Computed values

TiVRhPt (Pmmm); RPA@r²SCAN; energy of mixing from V2RhPt and Ti2RhPt in the P4/mmm structure: 32.07 meV/atom